First-principles data

Crystal, Case, Functional, Remark, Result
"OH-terminated disordered RuO2 layer on Ru(0001) at 3.8 OH/nm², modelling native ruthenium oxide", "H2O adsorbed on a full inhibitor layer of (dimethylamino)trimethylsilane (bound by SiMe3(NMe2) + H* → SiC3H9* + C2H7N; 2.5 per nm²), 1.57 nm² periodic slab, gas held at 10 Pa", transition-state theory on rev-vdW-DF2//r2SCAN+rVV10, r2SCAN+rVV10 missed its lab check on layers' densities and losses; its electronic state is in doubt; one patch of a glass that a learned potential made, "log10 of the equilibrium fractional coverage by the intact molecule at 250 °C, ignoring reactions -6.0"
non-crystalline Al2O3 with 7.2 surface OH groups per square nanometer, "reaction O-[C3H9Si]* + ZnEt2 → O-ZnEt* + [C3H9Si]Et (ZnEt2 = diethylzinc) at a full inhibitor layer of (dimethylamino)trimethylsilane (bound by SiMe3(NMe2) + H* → SiC3H9* + C2H7N; 2.7 per nm²), less one molecule per cell,, 1.11 nm² of surface per supercell", ωB97M-V//r2SCAN+rVV10, not checked against measurements; one patch of a glass that a learned potential made; the slab has a lower form, apparent barrier (transition state vs. separated reactants) 1.18 eV; reaction barrier from the adsorbed state 2.47 eV; energy of the adsorbed products relative to the separated reactants -0.02 eV; ΔE_rxn (separated reactants → separated products) 0.63 eV
α-cristobalite SiO2(101) with 4.9 single silanols per nm², "HfCl4 adsorbed on a full inhibitor layer of (dimethylamino)trimethylsilane (bound by SiMe3(NMe2) + H* → SiC3H9* + C2H7N; 2.5 per nm²), 1.63 nm² cell", transition-state theory on optB88-vdW//r2SCAN+rVV10, not checked against measurements; with estimated vibrations, log10(k_des/s⁻¹) for molecular desorption at 150 °C 11.7; log10(k_des/s⁻¹) for molecular desorption at 250 °C 12.7
W(110) with a (2×1) overlayer of 0.5 ML O in threefold hollow sites, "reaction Ru(tmm)(CO)3 → Ru(CO)3* + tmm* (Ru(tmm)(CO)3 = tricarbonyl(trimethylenemethane)ruthenium), 1.13 nm² of surface per supercell", r2SCAN+rVV10, "this method missed its lab check on barriers; a bond of the adsorbed molecule is much longer than in the gas; a lower, reacted state exists; a structure isn't fully relaxed; the saddle covers only part of the step; the saddle may be that of another motion", reaction barrier from the adsorbed state 1.17 eV
clean Cu(111), "reaction Si(OH)(OtBu)3 → C12H27O4Si* + H* (by O-H scission; Si(OH)(OtBu)3 = tris(tert-butoxy)(hydroxy)silane) at a full inhibitor layer of butanethiol (bound by BuSH → C4H9S* + ½ H2; 6.1 per nm²), less one molecule per cell,, 1.48 nm² of surface per supercell", rev-vdW-DF2//r2SCAN+rVV10, "not checked against measurements; a surface atom is drawn up, over an unknown barrier; from a constrained structure, not a true saddle; the inhibitors move aside, over an unknown barrier", "apparent barrier (transition state vs. separated reactants) 2.69 eV; reaction barrier from the adsorbed state 3.25 eV; change in transition-state energy on inhibition, inhibited minus uninhibited, most favourable site on each surface 2.66 eV"
bare W-terminated (0001) surface of WC, "reaction C4H12NSi* → CH3* + C3H9NSi* at a full inhibitor layer of (dimethylamino)trimethylsilane (bound by SiMe3(NMe2) → SiC4H12N* + CH3*; 1.1 per nm²), 0.88 nm² of surface per supercell", transition-state theory on rev-vdW-DF2//r2SCAN+rVV10, "r2SCAN+rVV10 missed its lab check on layers' densities and losses; faster ways of decomposing weren't searched; the product can fall back, so it assumes a further step that takes 1 s; the products may lie far above their lowest places; with estimated vibrations", "log10(net TOF / s⁻¹) at 150 °C, without competing reactions 1.6; log10(net TOF / s⁻¹) at 250 °C, without competing reactions 1.2; log10(net TOF / s⁻¹) at 350 °C, without competing reactions 1.0; log10(net TOF / s⁻¹) at 450 °C, without competing reactions 0.8"
non-crystalline HfO2 with 6.7 surface OH groups per square nanometer, "reaction [C5H7O2]* + HfCpCl3 → Cl* + [C5H7O2]Hf(C5H5)Cl2* (HfCpCl3 = trichloro(cyclopentadienyl)hafnium) at a full inhibitor layer of acetylacetone (enol) (bound by Hacac + OH* → C5H7O2* + H2O; 3.3 per nm²), less one molecule per cell,, 1.19 nm² of surface per supercell", r2SCAN+rVV10, not checked against measurements; a higher saddle may lie on the way; an unconfirmed saddle; one patch of a glass that a learned potential made, apparent barrier (transition state vs. separated reactants) 0.53 eV; reaction barrier from the adsorbed state 1.04 eV
"Si0.5Ge0.5(100) with Si-OH and Ge-H on every dimer, zigzagging between the two sides of the row", "reaction O-[C3H9Si]* + Hf(NMe2)4 → O-Hf(NMe2)3* + [C3H9Si]NMe2 (Hf(NMe2)4 = tetrakis(dimethylamido)hafnium) at a full inhibitor layer of (dimethylamino)trimethylsilane (bound by SiMe3(NMe2) + H* → SiC3H9* + C2H7N; 3.3 per nm²), less one molecule per cell,, 1.22 nm² of surface per supercell", ωB97M-V//r2SCAN+rVV10, "not checked against measurements; from a constrained structure, not a true saddle; one random arrangement of the alloy", apparent barrier (transition state vs. separated reactants) 1.25 eV; reaction barrier from the adsorbed state 2.22 eV
amorphous WO3 with 4.1 OH per nm² (a model of tungsten's native oxide), "reaction MoCl5 → MoCl4* + Cl* at a full inhibitor layer of trimethoxy(propyl)silane (bound by Si(nPr)(OMe)3 + H* → SiC5H13O2* + CH4O; 2.0 per nm²), less one molecule per cell,, 1.46 nm² cell", r2SCAN+rVV10, not checked against measurements; in the adsorbed product the ligand only bridges to the surface; one patch of a glass that a learned potential made, energy of the adsorbed products relative to the separated reactants -0.83 eV
"hydroxylated monoclinic ZrO2(-111), with 4.5 bridging OH per nm², carrying the product of O-H* + Ru(dmpd)2 → O-Ru(dmpd)* + Hdmpd", "reaction Ru(dmpd)* + H2 → RuH(dmpd)* + H* (with that H on an atom that held the fragment), 1.33 nm² periodic slab, gas held at 10 Pa", transition-state theory on rev-vdW-DF2//r2SCAN+rVV10, not checked against measurements; the precursor's own reaction is doubtful, log10 of the rate constant of the reverse reaction in s⁻¹ at 250 °C 7.1
"β-Si3N4(0001) with 6.0 OH and 6.0 NH per nm², carrying the product of O-H* + Mo(C6H6)2 → O-Mo(C6H6)(C6H6·H)*", "H2 adsorbed, 1.50 nm² cell, gas at 10 Pa", transition-state theory on rev-vdW-DF2//r2SCAN+rVV10, not checked against measurements; the slab has a lower form, "log10 of the equilibrium fractional coverage by the intact molecule at 250 °C, ignoring reactions -7.7"
clean Ru(0001), "reaction Ru(tmm)(CO)3 → Ru(tmm)(CO)2* + CO* (Ru(tmm)(CO)3 = tricarbonyl(trimethylenemethane)ruthenium) at a full inhibitor layer of pinacolborane (bound by HBpin → BC6H12O2* + ½ H2; 2.5 per nm²), less one molecule per cell,, 1.57 nm² of surface per supercell", optB88-vdW//r2SCAN+rVV10, "not checked against measurements; from a constrained structure, not a true saddle", "apparent barrier (transition state vs. separated reactants) -3.40 eV; reaction barrier from the adsorbed state -0.07 eV; change in transition-state energy on inhibition, inhibited minus uninhibited, most favourable site on each surface -0.25 eV"
clean Pt(111), "reaction C5H14NSi* → CH2* + C4H12NSi* at a full inhibitor layer of (dimethylamino)trimethylsilane (bound by SiMe3(NMe2) → SiC5H14N* + ½ H2; 1.8 per nm²), 1.67 nm² of surface per supercell", RPBE//r2SCAN+rVV10, r2SCAN+rVV10 missed its lab check on layers' densities and losses; the products may lie far above their lowest places, "E_rxn, adsorbed final state 0.26 eV"
"(0001) surface of wurtzite CoO bearing 5.7 bridging OH groups per square nanometre, representing cobalt native oxide", "reaction Ru(tmm)(CO)3 → Ru(tmm)(CO)2* + CO (Ru(tmm)(CO)3 = tricarbonyl(trimethylenemethane)ruthenium) at a full inhibitor layer of (dimethylamino)trimethylsilane (bound by SiMe3(NMe2) + H* → SiC3H9* + C2H7N; 2.8 per nm²), less one molecule per cell,, 1.40 nm² of surface per supercell", r2SCAN+rVV10, -, atoms-in-molecules (AIM) charge of the reacting O atom at the transition state -1.21 e; atoms-in-molecules (AIM) charge of the reacting Ru atom at the transition state 0.88 e; atoms-in-molecules (AIM) charge of the reacting C atom at the transition state 1.13 e
"bare cubic TaN(100), distorted", "MoCl5 adsorbed on a full inhibitor layer of bis(dimethylamino)dimethylsilane (bound by SiMe2(NMe2)2 → SiC4H12N* + C2H6N*; 1.3 per nm²), less one molecule per cell,, 1.54 nm² cell", r2SCAN+rVV10, the ideal slab's distortion is peculiar to this cell, nearest-neighbor distance from the molecule's Cl to surface Ta 2.41 Å; vertical distance of the precursor's Mo above the undisturbed layer's highest heavy atom -1.5 Å; net Bader charge on the adsorbed molecule -1.80 e
(0001) facet of wurtzite-type ZnO bearing 5.6 bridging hydroxyl (OH) groups per square nanometer, "reaction O-H* + Hf(NEtMe)4 → O-Hf(NEtMe)3* + HNEtMe (Hf(NEtMe)4 = tetrakis(ethylmethylamido)hafnium), 1.08 nm² of surface per supercell", optB88-vdW//r2SCAN+rVV10, not checked against measurements; other bonds change too; the polar slab has an unscreened field, energy of the adsorbed products relative to the separated reactants -3.41 eV; ΔE_rxn (separated reactants → separated products) -2.81 eV; E_des of the gaseous product 0.60 eV
a-MoO3 surface (4.1 OH nm⁻²) representing the native oxide of molybdenum, "reaction C4H12NSi* + H2 → C4H13NSi + H* at a full inhibitor layer of bis(dimethylamino)dimethylsilane (bound by SiMe2(NMe2)2 + H* → SiC4H12N* + C2H7N; 2.0 per nm²), 1.46 nm² periodic slab, gas held at 10 Pa", transition-state theory on optB88-vdW//r2SCAN+rVV10, "r2SCAN+rVV10 missed its lab check on layers' densities and losses; from a constrained structure, not a true saddle; one patch of a glass that a learned potential made; with estimated vibrations", "log10(net TOF / s⁻¹) at 150 °C, without competing reactions -16.6; log10(net TOF / s⁻¹) at 250 °C, without competing reactions -12.6; log10(net TOF / s⁻¹) at 350 °C, without competing reactions -9.9; log10(net TOF / s⁻¹) at 450 °C, without competing reactions -7.9"
pristine TiN(100), "reaction Ru(EtCp)(NC4H4) → C11H12NRu* + H* (by C-H scission, on the surface's metal atoms; Ru(EtCp)(NC4H4) = (ethylcyclopentadienyl)(pyrrolyl)ruthenium) at a full inhibitor layer of butanethiol (bound by BuSH → C4H9S* + ½ H2; 5.6 per nm²), 1.78 nm² periodic slab, gas held at 10 Pa", transition-state theory on r2SCAN+rVV10, "not checked against measurements; a structure isn't fully relaxed; from a constrained structure, not a true saddle; its electronic state is in doubt; the inhibitors move aside, over an unknown barrier; the reference layer relaxed to a lower form; with estimated vibrations", "Arrhenius activation energy at 250 °C, relative to the adsorbed state 6.16 eV; log10 of the prefactor of the reaction from the adsorbed state in s⁻¹ at 250 °C 13.1; common logarithm of the forward reaction rate coefficient (per second, from the adsorbed state) at 250 °C -46.2"
silicon (100)-(2×1) surface in which every dimer carries one NH2 group and one hydrogen atom (NH2 always on the same side of the row), "reaction MoOCl4 → MoCl4* + O*, 1.18 nm² of surface per supercell", rev-vdW-DF2//r2SCAN+rVV10, r2SCAN+rVV10 missed its lab check on barriers, apparent barrier (transition state vs. separated reactants) -0.36 eV
bare NiAl(110), "reaction [C4H9S]* + HfCl4 → Cl* + [C4H9S]HfCl3 at a full inhibitor layer of butanethiol (bound by BuSH → C4H9S* + ½ H2; 6.5 per nm²), less one molecule per cell,, 0.92 nm² cell", optB88-vdW//r2SCAN+rVV10, not checked against measurements; a structure isn't fully relaxed; the reference layer relaxed to a lower form; the top may be a constrained point on the way into the layer, apparent barrier (transition state vs. separated reactants) 3.11 eV
GaN(0001) with 3/4 ML OH and 1/4 ML H2O on the top-layer Ga atoms, "reaction Mo(CO)6 → Mo(CO)5* + CO, 1.05 nm² periodic slab, gas held at 10 Pa", transition-state theory on optB88-vdW//r2SCAN+rVV10, not checked against measurements; the polar slab has an unscreened field; the slab has a lower form, −kB d ln k_des/d(1/T) of the gaseous product at 250 °C 0.15 eV; log10(k_des/s⁻¹) of the gaseous product at 250 °C 12.4
hydroxyl-covered hexagonal La2O3(0001) (OH coverage 10.0 nm⁻²), "reaction MoCl5 → MoCl4* + Cl* at a full inhibitor layer of aniline (bound by aniline + OH* → C6H6N* + H2O; 3.3 per nm²), less one molecule per cell,, 1.20 nm² periodic slab, gas held at 10 Pa", transition-state theory on rev-vdW-DF2//r2SCAN+rVV10, "not checked against measurements; a product has no bond to the surface, and might desorb; a surface atom is drawn up, over an unknown barrier; from a constrained structure, not a true saddle; other bonds change too; the adsorbed precursor is ionized, so this holds only at about one per cell; the slab has a lower form; the surface has many forms, and lower ones may exist; with estimated vibrations", "log10(net TOF / s⁻¹) at 250 °C, without competing reactions 4.1; log10(net TOF / s⁻¹) at 400 °C, without competing reactions 4.1; log10(net TOF / s⁻¹) at 550 °C, without competing reactions 4.0"
"bare TiC(100) versus methylated amorphous SiO2 (a model of SiOCH), with 2.8 Si-CH3 and 1.4 OH per nm²", "initial uptake of tricarbonyl(2,3-dimethylbutadiene)ruthenium with no inhibitor, P_prec = 10 Pa", transition-state theory on rev-vdW-DF2//r2SCAN+rVV10 (no better than guessing on published processes), "this method missed its lab check on sticking probabilities; first steps on ideal surfaces, not a film's selectivity; one patch of a glass that a learned potential made; the limits are for a further step that takes 1 s or no time; the slab may have a lower form; this approach missed its lab check on selectivity; uptake on SiOCH may be too low; uptake on TiC(100) may be too high", lower limit of lg(r_TiC(100)/r_SiOCH) at 250 °C 10.5; lower limit of lg(r_TiC(100)/r_SiOCH) at 350 °C 6.8; upper bound on log10(r_TiC(100)/r_SiOCH) at 250 °C 14.6; upper bound on log10(r_TiC(100)/r_SiOCH) at 350 °C 12.7
bare Cu(111) compared with bare amorphous Al2O3, "initial uptake of tetrakis(tert-butoxo)hafnium with no inhibitor, P_prec = 10 Pa", transition-state theory on optB88-vdW//r2SCAN+rVV10 (no better than guessing on published processes), "r2SCAN+rVV10 missed its lab check on sticking probabilities; first steps on ideal surfaces, not a film's selectivity; one patch of a glass that a learned potential made; this approach missed its lab check on selectivity; uptake on bare Al2O3 may be too high", log10 of the uptake rate on Cu(111) over that on bare Al2O3 at 150 °C -0.5
bare CoSi2(111) slab with a Si-Co-Si top trilayer, "reaction [C6H5N]H* + Hf(NMe2)4 → [C6H5N]Hf(NMe2)3* + HNMe2 (Hf(NMe2)4 = tetrakis(dimethylamido)hafnium) at a full inhibitor layer of aniline (bound by aniline → C6H6N* + H*; 3.6 per nm²), less one molecule per cell,, 1.10 nm² of surface per supercell", optB88-vdW//r2SCAN+rVV10, not checked against measurements; an unconfirmed saddle; the true top may be higher, apparent barrier (transition state vs. separated reactants) -0.45 eV; reaction barrier from the adsorbed state 0.76 eV
clean (0001) surface of ruthenium in comparison with amorphous Ta2O5 bearing 4.7 OH per square nanometer, "initial uptake of (1,3-cyclohexadiene)(p-cymene)ruthenium with no inhibitor, P_prec = 10 Pa", transition-state theory on rev-vdW-DF2//r2SCAN+rVV10 (no better than guessing on published processes), "this method missed its lab check on sticking probabilities; first steps on ideal surfaces, not a film's selectivity; one patch of a glass that a learned potential made; the limits are for a further step that takes 1 s or no time; the slab has a lower form; this approach missed its lab check on selectivity; uptake on Ru(0001) may be too high; uptake on Ta2O5 may be too low", "log10 uptake-rate ratio, Ru(0001) over Ta2O5, at 150 °C (lower bound) 3.8; log10 uptake-rate ratio, Ru(0001) over Ta2O5, at 250 °C (lower bound) 4.4; log10 uptake-rate ratio, Ru(0001) over Ta2O5, at 350 °C (lower bound) 4.8; maximum log10 ratio of uptake rates, Ru(0001) over Ta2O5, at 150 °C (upper bound) 12.6; maximum log10 ratio of uptake rates, Ru(0001) over Ta2O5, at 250 °C (upper bound) 14.2; maximum log10 ratio of uptake rates, Ru(0001) over Ta2O5, at 350 °C (upper bound) 15.2"
Mo(110) with a (2×1) overlayer of 0.5 ML O in threefold hollow sites, "MoO2Cl2 adsorbed on a full inhibitor layer of aniline (bound by aniline → C6H6N* + ½ H2; 3.9 per nm²), 1.82 nm² periodic slab, gas held at 10 Pa", transition-state theory on optB88-vdW//r2SCAN+rVV10, not checked against measurements; with estimated vibrations, "log10 of the equilibrium fractional coverage by the intact molecule at 400 °C, ignoring reactions -8.7"
"a-Si2N2O surface with 1.7 NH2 nm⁻², 3.4 OH nm⁻² and 3.4 NH nm⁻²", "reaction N-H* + Mo(PhEt)2 → N-Mo(PhEt)(PhEt·H)* (Mo(PhEt)2 = bis(ethylbenzene)molybdenum), 1.18 nm² of surface per supercell", rev-vdW-DF2//r2SCAN+rVV10, r2SCAN+rVV10 missed its lab check on barriers; a lower path may exist; crowded by its periodic images; its edge-sharing tetrahedra may be unusually reactive; one patch of a glass that a learned potential made; the slab has a lower form, reaction barrier from the adsorbed state 2.22 eV; apparent barrier (transition state vs. separated reactants) 1.41 eV